DFT results

vdW-DF-cx run on cubic HgLi₃ (space group Pm3̄m, cubic), at the lattice parameters of Ag₃Hg finished: near-Fermi-level density of states (DOS, window half-width ≈ 0.2 eV) = 0.371 states/eV per atom, mean magnitude of the group velocity on the Fermi surface = 8.205 10⁵ m/s
GGA-PBE run on trigonal ordered Ga₀.₅Al₀.₅As (space group P3m1, trigonal), (0001) biaxial strain, ε = -2.4% finished: theoretical minimum direct energy gap = 0.925 eV
GFN1-xTB (tight binding) run on zinc-blende GeC (space group F-43m), +2% biaxial strain in the (001) plane finished: theoretical minimum direct energy gap = 2.636 eV
PET-OMat-S (machine-learned potential) run on Co2AlNi (space group Pmmm) finished: softest optical mode frequency at q = 0 (negative if unstable) = 200.9 cm⁻¹
r²SCAN run on KFeGeO4 (space group P31c) finished: magnetization M = 0.00 μB/atom
PET-OMat-S (machine-learned potential) run on trigonal AgRbI₂ (space group P3̄m1, trigonal) (remark: without LO-TO splitting) finished: highest phonon wavenumber at q = 0 (without LO–TO splitting) = 89 cm⁻¹
GGA-PBEsol run on tetragonal ordered In₀.₂₅Ga₀.₇₅Sb (space group I4̄2m, tetragonal), Fmm2-type ordering finished: heat of formation = -0.10 eV per atom
GGA-PBE run on tetragonal Sn₂GaV₄Nb (space group I4/mcm, tetragonal) finished: heat of formation = -0.04 eV per atom